Calculated properties

compound; system; method; remark; result
gaseous MgCpF; -; PBE0-D3(BJ); -; "d_Mg-C (central atom-ligand bond) 2.294 Å; d_Mg-F (central atom-ligand bond) 1.758 Å; IAO net atomic charge on the central magnesium atom 1.79 e; QTAIM charge on the central Mg 1.73 e"
gaseous Mg(tBu)Cl⁺; doublet, cation of: (tert-butyl)chloromagnesium; ωB97X-D3(BJ); -; "r(Mg-C) (center to ligand) 2.202 Å; r(Mg-Cl) 2.127 Å; ∠C–Mg–Cl 175 °"
gaseous Mg(dmp)2; dmp: 3-dimethylaminopropyl; PBE0-D3(BJ); -; "d_Mg-C (central atom-ligand bond) 2.147 Å; shortest Mg-N distance, centre to ligand 2.255 Å; longest Mg-N bond length, centre to ligand 2.266 Å; IAO net atomic charge on the central magnesium atom 1.44 e; QTAIM charge on the central Mg 1.63 e"
gaseous MgCp⁺; singlet, cation of: (cyclopentadienyl)magnesium; ωB97X-D3(BJ); -; r(Mg-C) (center to ligand) 2.211 Å
gaseous Mg(iPr)Cl; -; PBE0-D3(BJ); -; "d_Mg-C (central atom-ligand bond) 2.099 Å; d_Mg-Cl (central atom-ligand bond) 2.196 Å; IAO net atomic charge on the central magnesium atom 1.44 e; QTAIM charge on the central Mg 1.58 e"
gaseous MgCp(SH); -; PBE0-D3(BJ); -; "d_Mg-C (central atom-ligand bond) 2.301 Å; d_Mg-S (central atom-ligand bond) 2.295 Å; IAO net atomic charge on the central magnesium atom 1.61 e; QTAIM charge on the central Mg 1.65 e"
gaseous MgMe(NH2)⁻; doublet, anion of: amido(methyl)magnesium; ωB97X-D3(BJ); the ion is at best metastable; "r(Mg-C) 2.145 Å; r(Mg-N) 1.954 Å; ∠C–Mg–N 126 °"
gaseous Mg(CF3)2; -; PBE0-D3(BJ); -; "d_Mg-C (central atom-ligand bond) 2.140 Å; IAO net atomic charge on the central magnesium atom 1.41 e; QTAIM charge on the central Mg 1.61 e"